Within DFT (PBEsol), Hg2 Mg1 S2 Se1 in Cmc21, #36 is found to have a formation energy from the elements of -0.55 eV per atom. Within OFR2, Ca5 Cd4 Pd1 in P4/mmm, #123 (remark: doubtful: it includes the strain energy of another functional's geometry) is found to have a formation energy from the elements of -0.38 eV per atom. Within PET-MAD-S 1.6 (machine-learned potential), Pd4Ag2Au3 in Immm is found to have a formation energy from the elements of -0.08 eV per atom. Within r2SCAN+SOC, Ag1 C2 V5 in Immm, #71 (remark: doubtful: it includes the strain energy of another functional's geometry) is found to have a formation energy from the elements of -0.28 eV per atom. As2 Cs1 O8 Ta1 in C2/m, #12 was studied in DFT (LDA), where its formation energy from the elements equals -2.08 eV per atom. Within SCAN, MnZnS2 in P3m1 (spins ferromagnetic) is found to have a formation energy from the elements of -0.97 eV per atom. Gd3 Sn7 in Cmmm, #65 was studied in DFT (PBEsol), where its formation energy from the elements equals -0.66 eV per atom. Within DFT (LDA), FeSn5 in I4/mcm (remark: doubtful: it includes the strain energy of another functional's geometry) is found to have a formation energy from the elements of 0.11 eV per atom.